Calculated properties

optB88-vdW//r²SCAN+rVV10 gives the reaction RuO4 → RuO3* + O* at a full inhibitor layer of butylamine (bound by BuNH2 → C4H10N* + ½ H2; 6.1 per nm²) on bare copper(111) (lateral cell area: 1.48 nm²) (remark: not checked against measurements; from a constrained structure, not a true saddle; the top may be a constrained point on the way into the layer) a TS energy relative to separated reactants of 0.86 eV and a shift of the transition-state energy by the inhibitor, inhibited less uninhibited surface, each at its best site of 2.75 eV.
r²SCAN with semicore states predicts that an O atom (bonded to 2 In, 1 Ga and 1 Zn at 1.86 to 2.28 Å) in a-InGaZnO (In:Ga:Zn = 1:1:2) (melt-quench model no. 4, without defects) (remark: such values missed their lab check; a learned potential made the glass) has a nuclear quadrupole coupling constant C_Q of ¹⁷O of -4.03 MHz.
LAK ΔSCF on r²SCAN geometries gives a Ga atom (with a share of the trapped electrons; neighbours O at 1.96, 1.98, 2.01 and 2.16 Å; nearest metal Ga at 2.49 Å; 2.76 Å from the defect) at interstitial H (charge -1; as a hydroxyl; nearest metals Ga at 2.6 Å, Ga at 2.6 Å, Ga at 2.8 Å, Ga at 2.8 Å and Ga at 2.9 Å) in amorphous Ga2O3 (remark: not checked against measurements; a learned potential made the glass; metals trap two of the electrons, and in HSE06 such forms are almost never as stable as charge +1; without the cell's charged background, about 0.2 eV higher per unit of positive charge) a Ga 2p BE shift vs. mean Ga BE of the defect-free film of -0.39 eV.
RPBE predicts that the Σ5 (001) twist grain boundary in fcc Al (remark: the same calculation in r2SCAN missed its lab check) has a grain boundary energy per unit area of 0.354 J/m2.
RPBE//r²SCAN+rVV10 gives the reaction YCl3* + TMEDA(g) → YCl3(TMEDA)* (TMEDA = tetramethylethylenediamine) at a top Y atom (originally bonded to 5 O) on bare bixbyite Y2O3(111) (1.94 nm² cell) (remark: not checked against measurements; a state may be metastable) a ΔE of ligand uptake of 0.66 eV.
HSE06 on r²SCAN geometries predicts that a Zn atom (bonded to 4 O; to 5 O without the defect; 2.61 Å from the defect) at an O vacancy holding one H (charge -1; as H on metal; the missing O was bonded to 2 Ga and 1 Zn; nearest metals Ga at 2.0 Å, Ga at 2.2 Å, In at 2.6 Å, Zn at 2.6 Å and Ga at 3.3 Å) in InGaZnO$_{4}$ (amorphous, low density, 5.24 g/cm³) (remark: such values missed their lab check; a learned potential made the glass; it may ionize in a larger cell; metals trap two of the electrons, and in HSE06 such forms are almost never as stable as charge +1) has a ⁶⁷Zn NMR quadrupolar coupling parameter C_Q of 19.7 MHz.
optB88-vdW//rev-vdW-DF2 predicts that the reaction IrCp(CO)2* + O* → Ir(cyclo[CCHCHCHCH])(CO)2* + OH* on Ir(111) (remark: the same calculation in rev-vdW-DF2 missed its lab check) has a ΔE‡ from the separately adsorbed reactants of 1.27 eV.
r²SCAN+rVV10 gives a 4-atom Cu cluster on Si(111), with one H on each top Si atom (remark: this method missed its lab check; reactions weren't searched for, so a lower one may exist) an energy difference E(surface bonds broken) − E(lowest intact form) of -0.74 eV.